Task: estimate the PET-OMat-S (machine-learned potential) result for GePb4C4Sn (space group I-4, no. 82) (remark: without LO-TO splitting).
Answer: top optical phonon 519 cm⁻¹

Q: What does MACE-MPA-0 (machine-learned potential) give for Zn5Cd2S7 (space group R3m, no. 160) (remark: without LO-TO splitting)?
A: The top optical phonon is 320 cm⁻¹.

Q: What does EAM (force field) give for Ti3Ni2Cu (space group P-3m1) (remark: without LO-TO splitting)?
A: The top optical phonon is 271 cm⁻¹.

Task: estimate the PET-OMat-S (machine-learned potential) result for Sn2PdAg5 (space group R3m, no. 160) (remark: without LO-TO splitting).
Answer: top optical phonon 135 cm⁻¹